| compound | space group | case | measured | method | remark | result |
|---|---|---|---|---|---|---|
| CSr₆ | No. 62 | - | - | r2SCAN+D3 | - | bulk modulus B 15 GPa |
| MgGaAl | Pnma | - | - | r²SCAN | - | mean atomic volume 18.2 Å^3/atom |
| CNZr₆ | No. 163 | - | - | r²SCAN | - | mass per unit volume 6.36 g/cm^3; E_compound − E_competing phases 67 meV per atom; cohesive energy (E_coh) 6.56 eV per atom; total density of states (TDOS) at EF 0.80 per eV per atom |
| NiThO3 | Pnma | - | - | r2SCAN+U | - | mean atomic volume 12.2 Å^3/atom |
| NaSc3Ga4Hf2N10 | R3m | - | - | r²SCAN | - | bulk modulus B 172 GPa |
| Rh₄Sb₃Te₅ | No. 146 | - | - | r2SCAN+rVV10 | - | magnetic moment 0.00 μB per atom |
| CeN₂Sm | No. 166 | - | - | r²SCAN | - | mean atomic volume 16.2 Å^3/atom |
| AsKNb₂S₂(0001) surface | No. 187 | - | - | r2SCAN+rVV10 | - | work function Φ 2.22 eV |
| AgCu₂PSe₄ | No. 121 | - | - | r²SCAN | - | bulk modulus B 64 GPa |
| BBe₂LiO₄(120) surface | No. 31 | - | - | r²SCAN | - | surface energy per unit area 1.22 J m⁻² |
| LaPt3P | P4/nmm | (201) surface | - | learned potential, on a structure that it relaxed and DFT didn't | - | MLIP adsorption energy of O (MLIP-relaxed structure, no DFT relaxation) 0.25 eV |
| Ca2SeS | P-6m2 | - | - | DD-RSH-CAM with spin-orbit coupling | - | calculated smallest vertical gap relative to the band gap Eg, both from DD-RSH-CAM 0.35 eV |
| WPt2 | Immm | - | - | r²SCAN | - | mean atomic volume 15.2 Å^3/atom |
| NbNiSn | No. 216 | - | - | r²SCAN | - | magnetic moment 0.00 μB per atom |
| MgRh₂Sn₂ | No. 164 | - | - | HSE06 | - | magnetic moment 0.00 μB per atom |
| CsTa2V4Sb6 | C2/m | - | - | r2SCAN+rVV10 | - | magnetic moment 0.00 μB per atom |
| AsSb₂Sr₅ | No. 62 | - | - | r2SCAN+rVV10 | - | bulk modulus B 36 GPa |
| Li₂O₃V | No. 12 | - | - | r2SCAN+U | - | calculated minimum direct band gap 1.51 eV |
| CuNbO₃ | No. 2 | - | - | r2SCAN, from the elastic constants | - | longitudinal sound velocity vl (polycrystalline average) 4.77 km s⁻¹; polycrystalline shear wave velocity vs 2.27 km s⁻¹; θD from the elastic constants Cij 287 K |
| BSe | No. 186 | - | - | G0W0 with the Wannier-Mott model (from r2SCAN) | with the binding by the Wannier-Mott model | energy of the lowest-lying direct excitonic state at the G₀W₀+BSE level 3.90 eV |
| LiN₃Na₂Sn₃ | No. 36 | - | - | r2SCAN+rVV10 | - | G-modulus 34 GPa; Young's modulus E 85 GPa |
| Bi₅N₄O₂₀Sb | No. 3 | - | - | HSE06 | - | calculated bandgap energy 3.22 eV |
| Rh₃Si | No. 62 | without spin polarization | - | r²SCAN | - | calculated bandgap energy 0.00 eV |
| Cl₂Lu | No. 194 | - | - | r2SCAN+D4 | - | max. atomic moment 0.28 Bohr magnetons; μ_0M_s 0.00 T; energy change from FM to the most stable non-FM ordering -10 meV per magnetic atom |
| BrS₄Sc₄ | No. 87 | - | - | r²SCAN | - | bulk modulus B 75 GPa |
| As₂Mo₂S₂Ti(0001) surface | No. 194 | - | - | r²SCAN | - | work function Φ 5.40 eV |
| BaBi₂Ru₂Zr₄ | No. 123 | - | - | r²SCAN | - | mean atomic volume 25.8 Å^3/atom |
| Sn₃Th₅ | No. 193 | - | - | r²SCAN | - | magnetic moment 0.00 μB per atom |
| Na₂S₄W₃ | No. 148 | - | - | r²SCAN | - | bulk modulus B 58 GPa |
| N₇Ti₈ | No. 225 | - | - | r²SCAN | - | mass per unit volume 5.29 g/cm^3; E_compound − E_competing phases 18 meV per atom; cohesive energy (E_coh) 6.59 eV per atom; total density of states (TDOS) at EF 0.64 per eV per atom |
| Ca3SiO5 | P4/nmm | - | Ca3SiO5 (phase not stated): formation enthalpy = -2931 kJ/mol (298 K) | r²SCAN | - | E_form -3.28 eV per atom |
| Nb4Al4Si7C14 | P3m1 | - | - | r²SCAN | - | E_form -0.32 eV per atom |